DFT results

## hexagonal URuGa in No. 189
mBEEF results
electronic density of states near the Fermi level (within about 0.2 eV): 1.621 states/eV per atom
spin polarization near the Fermi level: 52.73 %
largest single-site spin moment (m_max): 1.917 Bohr magnetons

## cubic Na₂MnI₆ in No. 225
r2SCAN results
heat of formation: -0.92 eV atom⁻¹

## orthorhombic C₈H₁₀ in No. 61, -3% (100) biaxial strain
PET-OMat-S+D3(BJ) (machine-learned potential) results
E_strain: 0.608 meV per atom
average in-plane stress (tensile positive): -0.330 GPa

## orthorhombic HfWTi₂Si₄ in No. 25, external pressure of 3 GPa
r2SCAN results
electronic density of states near the Fermi level (within about 0.2 eV): 0.420 states/eV per atom

## hexagonal MgCdCu₃Al in No. 186
r2SCAN results
electronic density of states near the Fermi level (within about 0.4 eV): 0.195 states/eV per atom

## orthorhombic TaReTe₄ in No. 51
HSEsol results
calculated band-gap energy: 0.79 eV

## rhombohedral Ga₇P₆Sb in No. 160
PET-OMat-S (machine-learned potential) results
polycrystalline shear modulus in the Voigt-Reuss-Hill approximation: 40.28 GPa
modulus of elasticity (Hill average): 100.9 GPa
elastic modulus C11: 127.1 GPa
elastic modulus C12: 38.15 GPa
elastic modulus C13: 35.11 GPa
elastic modulus C33: 140.1 GPa

## monoclinic TaV₃Co₄Ge₄ in No. 9
MACE-MPA-0 (machine-learned potential) results
volume per atom: 13.3 A^3/atom

## orthorhombic RhSn₂ in No. 64
HSE12 results
calculated band-gap energy: 0.00 eV
lab value: RhSn2 (C16, I4/mcm): band gap = 0 eV (a metal, no gap)

## orthorhombic WCo in No. 51
WC results
electronic density of states near the Fermi level (within about 0.4 eV): 0.905 states/eV per atom

## trigonal GeGaSbSe in No. 156
rev-vdW-DF2 results
remark: without LO-TO splitting
top zone-centre optical mode: 277 1/cm

## B2 NiTi, external pressure of 4 GPa
r2SCAN-L results
reflectance (589 nm): 36.53 %
refractive index at 589 nm: 3.426
optical extinction coefficient at a wavelength of 589 nm: 1.415
refractive index at 193 nm: 1.062
optical extinction coefficient at a wavelength of 193 nm: 1.790

## orthorhombic Pt₆Cu₂Zn in No. 69
HSE06 results
volume per atom: 14.3 A^3/atom

## hexagonal SrMgGe₄ in No. 191
PBEsol results
lowest q = 0 optical phonon frequency ν_opt (minus sign if imaginary): -44.18 1/cm

## tetragonal Cu₉InSn₂ in No. 123
PET-OMat-S (machine-learned potential) results
K0: 103 GPa

## monoclinic Co₅Mn₂ in No. 12, in the Co₅Pd₂ lattice
PBEsol+DMFT results
largest long-lived d-shell local moment in the paramagnetic state: 3.048 Bohr magnetons
largest instantaneous d-electron local moment: 3.362 Bohr magnetons